{"formula": "H/Si(100)-(2×1) at 1 ML coverage (one H on each dimerized Si)", "case": "band of the symmetric C-H stretch of CH2 bonded to C and Si (mixed with the C-H stretch of CH2 bonded to two C; one mode per cell) at the reacting site after the step Si-H* + Si(nPr)(OMe)3 → Si-Si(nPr)(OMe)2* + MeOH, 1.2 nm² supercell", "xc": "rev-vdW-DF2", "remark": "not checked against measurements; the product may have lower forms", "infrared intensity (per cell, field normal to the surface) [km/mol]": 11}
{"formula": "SiO2(101) (α-cristobalite, 4.9 single silanols/nm²)", "case": "band of the skeletal bend at Mo bonded to three N and O (mixed with the skeletal bend at C bonded to three C and N; the lower in wavenumber of 2 such; 2 modes per cell) at the reacting site after the step O-H* + Mo(NtBu)2(NMe2)2 → O-Mo(NtBu)2(NMe2)* + HNMe2, 1.6 nm² supercell", "xc": "PBEsol", "remark": "not checked against measurements; the product may have lower forms; less sure, as it couples to atoms that were held; rough, from few k-points", "infrared intensity (per cell, summed over both in-plane directions) [km/mol]": 8.3}